Computed values

amorphous In-Ga-Zn oxide (In:Ga:Zn = 4:1:1), In atom (bonded to 6 O; 2.62 Å from the defect) at interstitial H (charge -1; as a hydroxyl; nearest metals Zn at 2.3 Å, In at 2.5 Å, In at 2.6 Å, In at 2.6 Å and In at 2.8 Å) by LAK on r²SCAN geometries (remark: such values missed their lab check, which had only other elements; a learned potential made the glass; it may ionize in a larger cell; metals trap two of the electrons, and in HSE06 such forms are almost never as stable as charge +1; the sign means little, as η is near 1) -> C_Q(¹¹⁵In) -118 MHz
amorphous In-Zn oxide (In:Zn = 1:1), In atom (bonded to 6 O at 2.12 to 2.62 Å), defect-free, quenched sample 3 by LAK on r²SCAN geometries (remark: such values missed their lab check, which had only other elements; a learned potential made the glass) -> C_Q(¹¹⁵In) -220 MHz
a-InZnO (In:Zn = 1:3), In atom (bonded to 5 O; 3.66 Å from the defect) at an O vacancy holding two H (charge 0; as two H on metals; the missing O was bonded to 1 In and 3 Zn; nearest metals Zn at 2.1 Å, Zn at 2.1 Å, Zn at 2.3 Å, In at 2.3 Å and Zn at 3.2 Å) by LAK on r²SCAN geometries (remark: such values missed their lab check, which had only other elements; a learned potential made the glass; the sign means little, as η is near 1) -> C_Q(¹¹⁵In) -162 MHz
amorphous InGaZnO4 with a low mass density of 5.53 g cm⁻³, In atom (bonded to 5 O; 3.92 Å from the defect) at an O vacancy (charge 0; the missing O was bonded to 1 In, 1 Ga and 1 Zn; nearest metals Zn at 1.4 Å, Ga at 1.7 Å, In at 1.9 Å, Zn at 2.8 Å and Zn at 3.4 Å) by r2SCAN (remark: such values missed their lab check, which had only other elements; a learned potential made the glass; the sign means little, as η is near 1) -> C_Q(¹¹⁵In) 249 MHz, asymmetry parameter of the nuclear quadrupole interaction 0.91
a-InZnO (In:Zn = 1:5), In atom (bonded to 5 O; 2.80 Å from the defect) at interstitial H (charge -1; as a hydroxyl; nearest metals Zn at 2.3 Å, Zn at 2.4 Å, Zn at 2.4 Å, Zn at 2.5 Å and In at 2.8 Å) by HSE06 on r²SCAN geometries (remark: such values missed their lab check, which had only other elements; a learned potential made the glass; it may ionize in a larger cell; metals trap two of the electrons, and in HSE06 such forms are almost never as stable as charge +1) -> C_Q(¹¹⁵In) 113 MHz
In2O3 with an amorphous structure, In atom (neighbours O at 2.08, 2.11, 2.14, 2.16 and 2.24 Å; nearest metal In at 3.27 Å; 2.74 Å from the defect) at interstitial H (charge +1; as a hydroxyl; nearest metals In at 2.7 Å, In at 2.7 Å, In at 2.7 Å, In at 2.8 Å and In at 2.9 Å) by HSE06 on r²SCAN geometries (remark: such values missed their lab check, which had only other elements; a learned potential made the glass) -> C_Q(¹¹⁵In) 84 MHz, asymmetry parameter of the nuclear quadrupole interaction 0.63
amorphous In-Ga-Zn-O (In:Ga:Zn = 10:1:1), In atom (bonded to 5 O; 3.11 Å from the defect) at interstitial H (charge -1; as H on metal; nearest metals In at 1.9 Å, In at 2.0 Å, Ga at 2.8 Å, Ga at 3.0 Å and In at 3.1 Å) by r2SCAN (remark: such values missed their lab check, which had only other elements; a learned potential made the glass; usually not the lowest form at this charge) -> C_Q(¹¹⁵In) 143 MHz, asymmetry parameter of the nuclear quadrupole interaction 0.62
amorphous In-Ga-Zn-O (In:Ga:Zn = 2:1:2), In atom (neighbours O at 2.14, 2.16, 2.16, 2.23 and 2.27 Å; H at 1.92 Å; nearest metal Zn at 3.08 Å; 1.92 Å from the defect) at an O vacancy holding one H (charge -1; as H on metal; the missing O was bonded to 2 In and 2 Zn; nearest metals Zn at 2.0 Å, In at 2.1 Å, In at 2.3 Å, Zn at 2.4 Å and Ga at 2.7 Å) by LAK on r²SCAN geometries (remark: such values missed their lab check, which had only other elements; a learned potential made the glass; it may ionize in a larger cell; metals trap two of the electrons, and in HSE06 such forms are almost never as stable as charge +1) -> C_Q(¹¹⁵In) 183 MHz, asymmetry parameter of the nuclear quadrupole interaction 0.85
amorphous In-Ga-Zn-O (In:Ga:Zn = 2:1:1), In atom (bonded to 6 O at 2.10 to 2.50 Å), quenched structure 7, no defects by r²SCAN with semicore states (remark: such values missed their lab check, which had only other elements; a learned potential made the glass) -> C_Q(¹¹⁵In) 274 MHz
amorphous In-Ga-Zn-O (In:Ga:Zn = 4:2:3), In atom (bonded to 5 O; 4.00 Å from the defect) at an O vacancy (charge 0; the missing O was bonded to 1 In, 1 Ga and 2 Zn; nearest metals Ga at 1.7 Å, Zn at 1.9 Å, Zn at 2.0 Å, In at 2.9 Å and Ga at 3.2 Å) by r2SCAN (remark: such values missed their lab check, which had only other elements; a learned potential made the glass) -> C_Q(¹¹⁵In) -191 MHz, asymmetry parameter of the nuclear quadrupole interaction 0.33
a-InGaO (In:Ga = 3:1), In atom (bonded to 6 O; 3.50 Å from the defect) (the lower in coupling of 2 such) at an O vacancy holding two H (charge +2; as one H on metal and a hydroxyl; the missing O was bonded to 1 In and 2 Ga; nearest metals Ga at 1.7 Å, Ga at 2.2 Å, In at 2.4 Å, In at 3.2 Å and Ga at 3.4 Å) by HSE06 on r²SCAN geometries (remark: such values missed their lab check, which had only other elements; a learned potential made the glass; includes a lasting rearrangement of the glass) -> C_Q(¹¹⁵In) 253 MHz
a-InGaO (In:Ga = 1:1), In atom (bonded to 5 O; 2.65 Å from the defect) at an O vacancy holding two H (charge 0; as two H on metals; the missing O was bonded to 1 In and 2 Ga; nearest metals Ga at 1.9 Å, Ga at 2.0 Å, In at 2.2 Å, In at 3.5 Å and Ga at 3.7 Å) by LAK on r²SCAN geometries (remark: such values missed their lab check, which had only other elements; a learned potential made the glass; the sign means little, as η is near 1) -> C_Q(¹¹⁵In) 291 MHz
amorphous In-Ga-Zn-O (In:Ga:Zn = 3:1:2), In atom (bonded to 4 O; 3.01 Å from the defect) at an O vacancy holding one H (charge -1; as H on metal; the missing O was bonded to 3 In; nearest metals In at 1.5 Å, In at 2.2 Å, Ga at 2.5 Å, In at 2.7 Å and In at 3.5 Å) by r2SCAN (remark: such values missed their lab check, which had only other elements; a learned potential made the glass; it may ionize in a larger cell; metals trap two of the electrons, and in HSE06 such forms are almost never as stable as charge +1; includes a lasting rearrangement of the glass) -> C_Q(¹¹⁵In) 242 MHz, asymmetry parameter of the nuclear quadrupole interaction 0.16
amorphous In-Ga-Zn-O (In:Ga:Zn = 5:1:3), In atom (bonded to 6 O; to 5 O without the defect; 2.73 Å from the defect) at interstitial H (charge +1; as a hydroxyl; nearest metals Zn at 2.4 Å, In at 2.7 Å, Ga at 2.8 Å, In at 2.8 Å and Zn at 3.0 Å) by LAK on r²SCAN geometries (remark: such values missed their lab check, which had only other elements; a learned potential made the glass) -> C_Q(¹¹⁵In) -206 MHz
a-InZnO (In:Zn = 5:1), In atom (neighbours O at 2.11, 2.13, 2.14, 2.19 and 2.24 Å; H at 1.92 Å; nearest metal In at 3.07 Å; 1.92 Å from the defect) at interstitial H (charge -1; as H on metal; nearest metals In at 1.9 Å, In at 1.9 Å, In at 2.1 Å, In at 3.0 Å and In at 3.2 Å) by LAK on r²SCAN geometries (remark: such values missed their lab check, which had only other elements; a learned potential made the glass; usually not the lowest form at this charge) -> C_Q(¹¹⁵In) 125 MHz, asymmetry parameter of the nuclear quadrupole interaction 0.55
amorphous In-Ga-Zn oxide (In:Ga:Zn = 3:1:1), In atom (bonded to 6 O; 3.54 Å from the defect) at an O vacancy (charge 0; the missing O was bonded to 3 In and 1 Ga; nearest metals In at 1.7 Å, Ga at 1.7 Å, In at 2.6 Å, In at 2.8 Å and In at 3.5 Å) by r2SCAN (remark: such values missed their lab check, which had only other elements; a learned potential made the glass) -> C_Q(¹¹⁵In) -146 MHz, asymmetry parameter of the nuclear quadrupole interaction 0.74
amorphous In-Ga-Zn-O (In:Ga:Zn = 5:1:6), In atom (bonded to 5 O; to 6 O without the defect; 3.35 Å from the defect) at an O vacancy (charge +2; the missing O was bonded to 2 In and 1 Ga; nearest metals In at 2.2 Å, Ga at 2.5 Å, Zn at 3.2 Å, Zn at 3.3 Å and In at 3.3 Å) by r2SCAN (remark: such values missed their lab check, which had only other elements; a learned potential made the glass; includes a lasting rearrangement of the glass) -> C_Q(¹¹⁵In) -267 MHz, asymmetry parameter of the nuclear quadrupole interaction 0.59
amorphous In-Ga-Zn-O (In:Ga:Zn = 3:2:1), In atom (with a share of the trapped electrons; neighbours O at 2.16, 2.18, 2.21 and 2.37 Å; nearest metal In at 2.92 Å; 2.87 Å from the defect) at interstitial H (charge -1; as a hydroxyl; nearest metals Ga at 2.4 Å, In at 2.8 Å, In at 2.9 Å, In at 3.1 Å and Ga at 3.1 Å) by HSE06 on r²SCAN geometries (remark: such values missed their lab check, which had only other elements; a learned potential made the glass; metals trap two of the electrons, and in HSE06 such forms are almost never as stable as charge +1; includes a lasting rearrangement of the glass) -> C_Q(¹¹⁵In) 200 MHz, asymmetry parameter of the nuclear quadrupole interaction 0.80
a-InGaO (In:Ga = 2:1), In atom (bonded to 6 O; 3.99 Å from the defect) at an O vacancy (charge 0; the missing O was bonded to 1 In and 2 Ga; nearest metals Ga at 2.0 Å, In at 2.1 Å, Ga at 2.3 Å, In at 2.4 Å and In at 3.2 Å) by LAK on r²SCAN geometries (remark: such values missed their lab check, which had only other elements; a learned potential made the glass) -> C_Q(¹¹⁵In) -129 MHz
amorphous In-Ga-Zn oxide (In:Ga:Zn = 2:3:1), In atom (bonded to 5 O; 3.06 Å from the defect) at interstitial H (charge -1; as H on metal; nearest metals In at 1.8 Å, Ga at 1.8 Å, Zn at 2.8 Å, Ga at 3.0 Å and In at 3.1 Å) by LAK on r²SCAN geometries (remark: such values missed their lab check, which had only other elements; a learned potential made the glass; usually not the lowest form at this charge; the sign means little, as η is near 1) -> C_Q(¹¹⁵In) 135 MHz
amorphous In-Ga-Zn-O (In:Ga:Zn = 2:1:3), In atom (bonded to 5 O; 2.66 Å from the defect) at interstitial H (charge -1; as a hydroxyl; nearest metals Zn at 2.5 Å, Zn at 2.5 Å, Zn at 2.6 Å, In at 2.7 Å and In at 2.7 Å) by HSE06 on r²SCAN geometries (remark: such values missed their lab check, which had only other elements; a learned potential made the glass; metals trap two of the electrons, and in HSE06 such forms are almost never as stable as charge +1; includes a lasting rearrangement of the glass) -> C_Q(¹¹⁵In) -330 MHz
a-InGaO (In:Ga = 1:2), In atom (bonded to 5 O; 3.86 Å from the defect) at an O vacancy (charge 0; the missing O was bonded to 4 In; nearest metals In at 1.9 Å, In at 2.1 Å, In at 2.2 Å, Ga at 3.3 Å and In at 3.6 Å) by HSE06 on r²SCAN geometries (remark: such values missed their lab check, which had only other elements; a learned potential made the glass) -> C_Q(¹¹⁵In) -168 MHz
amorphous In-Ga-Zn-O (In:Ga:Zn = 1:1:2), In atom (with a share of the trapped electrons; neighbours O at 2.13, 2.18, 2.22 and 2.25 Å; nearest metal Ga at 2.86 Å; 1.76 Å from the defect) at an O vacancy (charge 0; the missing O was bonded to 1 In, 1 Ga and 1 Zn; nearest metals Ga at 1.4 Å, In at 1.8 Å, Zn at 2.4 Å, Zn at 3.2 Å and Zn at 3.3 Å) by LAK on r²SCAN geometries (remark: such values missed their lab check, which had only other elements; a learned potential made the glass) -> C_Q(¹¹⁵In) 333 MHz, asymmetry parameter of the nuclear quadrupole interaction 0.18